First-principles data

Cu2Al2Te3S (C2) was studied in the RPA on the bulk modulus (on r2SCAN's orbitals), where its B$_{0}$ (RPA) equals 64.5 GPa.

Within r²SCAN, the (11-23) facet of rhombohedral Co12NdB6 (R-3m) is found to have a surface energy per unit area of 2.58 J m⁻².

Within r²SCAN, Cr$_{2}$Se$_{3}$(2$\bar{1}$$\bar{1}$1) surface (P$\bar{3}$1c) is found to have a surface energy per unit area of 0.75 J m⁻².

Within r²SCAN, Ti$_{2}$Sn$_{3}$(101) surface (Cmce) is found to have an E$_{vac}$ − E$_{F}$ of 4.31 eV.

Within r²SCAN, Ca$_{2}$HfO$_{4}$ (Pbam) is found to have a crystallographic density D$_{x}$ of 5.84 g/cm3, a decomposition energy (negative if stable) of 3 meV per atom and an atomization energy per atom of 6.65 eV/atom.

YMoC$_{2}$ (Pnma) was studied in PBEsol, where its shear modulus G equals 114 GPa and its Young's modulus (Y) equals 290 GPa.

V$_{8}$MoCr$_{2}$ (C2/m) (double counting: fixed, bands: r2scan, kelvin: 600) was studied in r2SCAN+DMFT at 600 K with a fixed double counting, paramagnetic, where its band gap of the paramagnetic state from DMFT equals 0.0 eV, its DMFT mass renormalization equals 1.20, its Sommerfeld parameter γ per f.u. in dynamical mean-field theory (DMFT) equals 33.7 mJ/(mol K²), its largest long-time local moment (z component, paramagnetic DMFT) equals 0.20 μB and its maximum root-mean-square z component of the instantaneous local moment in DMFT equals 1.89 μB.

GaCrTeO6 (P42nm) was studied in the RPA on the spins' coupling (on r2SCAN+U's orbitals) (remark: too small to rank the orders), where its FM stabilisation energy in the random-phase approximation (RPA) equals -1 meV per magnetic atom.

Li$_{8}$Mn$_{3}$Cr(PO$_{4}$)$_{6}$ (P1) was studied in r2SCAN+U (remark: the magnetic order is undecided), where its net spin moment equals 0.02 Bohr magnetons per atom.

Within r²SCAN, Co$_{2}$TaGa (Fm$\bar{3}$m) is found to have a shear modulus G of 106 GPa and a Young's modulus (Y) of 275 GPa.

Ba(H2Se)(SeH)2 (Pmc21) was studied in HSE06, where its computed smallest direct gap equals 4.04 eV.

Within r²SCAN, Heusler Co$_{2}$MnSb is found to have an atomic volume of 13.3 Å³/atom.